We ran SOGGA on a neutral Sb-on-In antisite (next to 4 Sb) in In3Al3PSb5 (space group P3m1) (36-atom cell) and found that its calculated occupied-unoccupied gap is 0.000 eV.

When the (010) surface of K2Li2ThS4 (space group C2/m) (8.2 Å film) is calculated with GAM (remark: doubtful: it includes the strain energy of another functional's geometry), the surface energy is 0.64 J/m2.

When a sheet of Bi2Se2Te is calculated with LDA (remark: doubtful), the electron affinity is 4.74 eV.

We ran PET-OMAD-S (machine-learned potential) on substitutional Li on the Ga site in SC16 GaAs (site fraction 1/32) and found that its energy of substitution is 0.11 eV.

We ran HSEsol on the In4S3Se3 (100) surface (space group C2, no. 5) (4.9 Å thick) and found that its electron affinity is 5.16 eV.

When TaNb4VC3 (space group P3m1, no. 156) is calculated with r²SCAN, the D(E) averaged from about 0.4 eV below to about 0.4 eV above EF is 0.415 states/eV per atom.

We ran r²SCAN on substitutional Li on the Sc site in rock-salt ScS (space group Fm-3m, no. 225) (dopant: Li, 12.5%) and found that its a-axis length is 5.209 angstrom, its average bond length at the dopant site (6 nearest neighbors) is 2.588 angstrom and its change in cell volume per atom is -0.474 %.

When RhPd5 (space group Cmmm, no. 65) is calculated with WC, the D(E) averaged from about 0.2 eV below to about 0.2 eV above EF is 2.093 states/eV per atom.

When the Rh2In9 (001) surface (space group P21/c, no. 14) (14.5 Å thick) is calculated with BEEF-vdW, the D(E) averaged from about 0.2 eV below to about 0.2 eV above EF is 0.379 states/eV per atom.

We ran HSE on a neutral Si monovacancy in Co5Si3 (space group P63/mcm, no. 193) (Co-rich case, periodic cell with 32 atoms) (remark: doubtful: it includes the strain energy of another functional's geometry) and found that its formation enthalpy is -0.54 eV.

When the (010) surface of CaMgF4 (space group C2/c) (10.8 Å film) is calculated with HSE, the mean distance to the closest neighbouring atom is 1.979 angstrom, the z_max − z_min of the slab's atomic positions is 10.12 angstrom and the shortest interatomic distance is 1.871 angstrom.

When a neutral La monovacancy in La2AuZnSi2 (space group P-6m2, no. 187) (24-atom host supercell, chemical potentials taken from the elemental phases) is calculated with MACE-MPA-0 (machine-learned potential), the formation enthalpy is 3.57 eV.

When the (010) surface of Cs2Ge3Te5 (space group C2/m) (8.7 Å film) is calculated with r²SCAN, the calculated band gap is 0.00 eV.

We ran GGA-PBEsol on substitutional Al on the Sb site in Pd6Ge2Sb (space group P31m, no. 157) (site fraction 1/6) (remark: doubtful) and found that its energy of substitution is -1.37 eV.

When a neutral As-on-Rh antisite in ZrRhAs (space group F-43m) (24-atom cell) is calculated with RS-DDH, the calculated largest energy gap near the Fermi level is 0.575 eV and the calculated occupied-unoccupied gap is 0.575 eV.

When HgPb2Br4 (space group C2/m, no. 12) is calculated with r2SCAN+rVV10, the V/N is 36.0 A^3/atom.

When Cd2HgSe2Te (space group Imm2) is calculated with HSE, the calculated smallest direct gap is 0.709 eV.

We ran N12 on a 2D form of MgSb2F8 and found that its electron affinity is 1.53 eV.

When Zr6SnBi2 (space group P-62m, no. 189) is calculated with MACE-MPA-0 (machine-learned potential), the lowest zone-centre optic mode frequency (negative when imaginary) is 60.89 cm-1.

We ran HSE on Ga8S8Te3Se (space group Pmm2, no. 25) and found that its formation energy is -0.69 eV per atom.

We ran HSE on a neutral Ti monovacancy (site 2 of 3) in ZrTi3C2Se2 (space group P3m1, no. 156) (32-atom host supercell, chemical potentials taken from the elemental phases) (remark: doubtful: it includes the strain energy of another functional's geometry) and found that its formation enthalpy is 4.42 eV.

When the BaMgS2 (100) surface (space group Pmmn, no. 59) (12.5 Å thick) is calculated with PET-OMat-S (machine-learned potential), the surface energy is 0.55 J/m2.

We ran HSE on Si4CSn3 (space group Cm, no. 8) and found that its formation energy is 0.37 eV per atom.

We ran r²SCAN on Au5Ag5Al2 (space group C2/m) and found that its D(E) averaged from about 0.4 eV below to about 0.4 eV above EF is 0.273 states/eV per atom.